a TiAl₄(11-20) slab in R-3m (5.9 Å film) was studied in PBE, where its surface energy equals 1.2 J/m2. Within r2SCAN, the (11-20) surface of Hf2CN in R-3m (8.0 Å film) (remark: doubtful: it includes the strain energy of another functional's geometry) is found to have a surface energy of 3.5 J/m2. Experiment gives Ni (Fm-3m) a mean surface energy of 2.28 J/m². a Ni(311) slab (8.3 Å film) was studied in PBE (remark: doubtful: it includes the strain energy of another functional's geometry), where its surface energy equals 2.8 J/m2. Within PBE, the (001) surface of NiS in Fm-3m (11.6 Å film) is found to have a surface energy of 0.5 J/m2. a Fe₃Ni₂(110) slab in I4/mmm (3.5 Å film) was studied in PBE, where its surface energy equals 2.3 J/m2. The (010) surface of NiGe in Pmmn (10.1 Å film) was studied in r2SCAN (remark: doubtful: it includes the strain energy of another functional's geometry), where its surface energy equals 1.2 J/m2. a C38-type MnAlGe(100) slab (9.6 Å film) was studied in PBE (remark: doubtful: it includes the strain energy of another functional's geometry), where its surface energy equals 1.3 J/m2. Within PBEsol, a Si₂CGe(11-20) slab in R3m (5.3 Å film) is found to have a surface energy of 1.3 J/m2. The (001) surface of α-TeO2 in P41212 (5.6 Å film) was studied in PBE (remark: doubtful: it includes the strain energy of another functional's geometry), where its surface energy equals 0.9 J/m2. a Fe₂CoNi₃(100) slab in C2 (8.1 Å film) was studied in PET-OMat-S (machine-learned potential), where its surface energy equals 2.1 J/m2. Within r2SCAN+rVV10, a Cu₂InAlO₄(10-10) slab in P-3m1 (10.8 Å film) is found to have a surface energy of 0.8 J/m2. The (11-20) surface of MgBeO2 in P3m1 (10.5 Å film) was studied in PBE (remark: doubtful: it includes the strain energy of another functional's geometry), where its surface energy equals 0.5 J/m2. Within PBE, an ordered AlP₀.₆As₀.₄(11-20) slab in R3m (5.9 Å film) (remark: doubtful: it includes the strain energy of another functional's geometry) is found to have a surface energy of 0.9 J/m2. Within PBE, the (001) surface of TiIrSi2 in P21/m (12.0 Å film) (remark: doubtful: it includes the strain energy of another functional's geometry) is found to have a surface energy of 1.8 J/m2. The (010) surface of AlBN2 in Pmc21 (5.0 Å film) was studied in PET-OMAD-S+D3(BJ) (machine-learned potential), where its surface energy equals 3.1 J/m2. When Nb (Im-3m) is measured, the mean surface energy is 2.1 J/m² (high temperature, near melting point). a Nb(111) slab (6.7 Å film) was studied in optB88-vdW (remark: doubtful: it includes the strain energy of another functional's geometry), where its surface energy equals 2.5 J/m2. a BaCd₂Sb₂(10-11) slab in P-3m1 (3.7 Å film) was studied in PBEsol (remark: doubtful: it includes the strain energy of another functional's geometry), where its surface energy equals 0.5 J/m2. a Ga₃Al₂AsSb₄(010) slab in Cm (4.3 Å film) was studied in SCAN (remark: doubtful: it includes the strain energy of another functional's geometry), where its surface energy equals 0.5 J/m2. Within LDA, a B₃AlP₂As₂(010) slab in Cm (3.4 Å film) (remark: doubtful: it includes the strain energy of another functional's geometry) is found to have a surface energy of 0.9 J/m2. Within EAM (force field), a PdNi(11-20) slab in R-3m (6.7 Å film) is found to have a surface energy of 1.8 J/m2. a KGaF₄(100) slab in I-4m2 (11.2 Å film) was studied in LAK (remark: doubtful: it includes the strain energy of another functional's geometry), where its surface energy equals 0.1 J/m2. a LaRhSi₃(100) slab in I4mm (4.2 Å film) was studied in PBEsol, where its surface energy equals 1.4 J/m2. Within PBE, a ζ-Fe2N-type W₂C(001) slab (10.4 Å film) (remark: doubtful: it includes the strain energy of another functional's geometry) is found to have a surface energy of 3.4 J/m2. Within PET-OMat-S (machine-learned potential), the (001) surface of C54 TiSi2 in Fddd (4.3 Å film) is found to have a surface energy of 1.6 J/m2.